DFT results

beta-As2Te3 (space group R-3m) by r2SCAN+D4 -> formation energy per atom 0.0 eV per atom [lab value: As2Te3 (C2/m): formation enthalpy = -9 kcal/mol (298 K)]